[DFT-PBEsol] tetragonal Mn3GeC in I4/mcm, N substitutional on C (NC), 1 in 8 (remark: doubtful): substitution energy = -1.0 eV
[DFT-PBEsol] hexagonal Ca2PdAl3 in P6_3/mmc: density of states within about 0.4 eV of the Fermi level = 0.441 states/eV per atom
[PBEsol+DMFT] tetragonal Fe16Al11ZnGe4 in I4mm: largest lasting moment of a d shell in the paramagnet = 1.238 μB, largest instantaneous moment of a d shell = 1.988 μB
[DFT-r2SCAN] monoclinic Sn2Ge3 in Cm, Mn substitutional on Sn (MnSn) (next to 3 Ge and 1 Sn), 1 in 12: density of states within about 0.4 eV of the Fermi level = 0.176 states/eV per atom, spin polarisation near the Fermi level = 29.19 %, net spin moment of the cell = 3.813 μB, largest spin moment on one atom = 3.984 μB
[DFT-r2SCAN] hexagonal Pt2Sn3 in P6_3/mmc, Cd substitutional on Sn (CdSn) (10-fold site), 4.17% Cd: density of states within about 0.4 eV of the Fermi level = 0.308 states/eV per atom
[SevenNet-l3i5 (machine-learned potential)] tetragonal CdZn3O4 in I-42m: bulk modulus = 123 GPa
[DFT-r2SCAN] orthorhombic Nb5Ge in Cmmm, neutral Ge vacancy (VGe), 24-atom cell: largest shift of a host atom = 0.104 Å
[DD-RSH-CAM] weberite Na2NiCrF7, neutral Ni-on-Cr antisite (NiCr), 44-atom cell (remark: not the ground state): calculated widest gap near the Fermi level = 8.826 eV, calculated gap between filled and empty levels = 0.646 eV, net spin moment of the cell = 18 μB, largest spin moment on one atom = 2.654 μB
[DFT-HSE06] Y4Al2O, (100) film, about 11 Å thick (on the ordered crystal's own axes), with Sc for the outermost Y: work function = 3.1 eV
[HSE12s] monoclinic Ta2W2C3Si(010) slab in C2/m, 6.1 Å film: work function = 4.6 eV
[DFT-HSE06] hexagonal Zr3GaN2 in P6_3/mmc, As substitutional on N (AsN), 1 in 12: substitution energy = 3.6 eV
[DFT-r2SCAN] wolframite-type nickel(II) molybdate in P2/c, Ta substitutional on Ni (TaNi), 1 in 4 (remark: not the ground state; doubtful): lattice constant a = 4.628 Å, lattice constant b = 5.665 Å, lattice constant c = 4.939 Å, mean distance from the doped site to its 6 nearest neighbours = 1.985 Å, change in volume per atom = 2.882 %
[DFT (LDA)] rhombohedral NiCu2Al in R3m (remark: doubtful: it includes the strain energy of another functional's geometry): formation energy = -0.1 eV per atom
[SevenNet-l3i5 (machine-learned potential)] tetragonal RbCuC2 in P4_2/mmc, N substitutional on C (NC), 1 in 16: substitution energy = -2.0 eV
[DFT-PBEsol] PtNi4CuAl6 in P4mm, neutral Al vacancy (next to 6 Al, 2 Cu and 6 Ni), 24-atom cell, from the pure elements: formation energy = 2.5 eV
[PET-OMat-S (machine-learned potential)] rhombohedral CaAu3Al7 in R-3c, neutral Ca vacancy (VCa), 44-atom cell, from the pure elements: formation energy = 2.8 eV